Simulation summary

1. wurtzite gallium(III) nitride, gallium-site lithium next to nitrogen-site oxygen, charge -1, atom: Li with 3 N at 2.00 to 2.01 Å and 1 O at 2.12 Å, part of the defect: r2SCAN Bader charge of Li (ground state) 0.84 e
2. rhodium monosilicide (RhSi) [Pnma, #62], lithium interstitial defect: r2SCAN Bader charge of Li 0.79 e, magnetic moment of Li 0 μB, relaxation volume 7.9 Å³, shortest Li-Si distance 2.14 Å, shortest Li-Rh distance 2.33 Å
3. elemental silver (Ag) [Fm-3m, #225], vacancy-assisted lithium migration, Ag-site substitutional–vacancy pair, vacancy also on the Ag site: r2SCAN Bader charge of Li (in the lowest state) 0.87 e, magnetic moment of Li (in the lowest state) 0 μB, relaxation volume (in the lowest state) -7.9 Å³, shortest Li-Ag distance (in the lowest state) 2.87 Å